Calculated properties

cubic CoSi2 (Fm-3m), cleavage through a sheet of B on Si sites in the (111) plane, CaF2-type structure, B areal density 2.05 nm⁻² or 1 per 4 in-plane primitive cells, neutral supercell, cut between layers spaced 1.53 Å, Si outermost on both faces by PBEsol on rescaled r2SCAN geometries (remark: not checked against measurements) => change in the rigid work of separation per B atom (from the pure crystal's) 0.67 eV, peak traction (in rigid separation, estimated at r2SCAN's peak opening) 30.6 GPa, relative change in the peak traction (from the pure crystal's, estimated at r2SCAN's peak opening) 5.1 %